Simulation summary

Q: What does DFT-HSE06 give for an ultrathin sheet of Hf1 S8 Ti1 Zr2 (remark: doubtful: it includes the strain energy of another functional's geometry)?
A: The energy of mixing from Hf3TiS8 and Zr3TiS8 as such sheets is -0.080 meV/atom.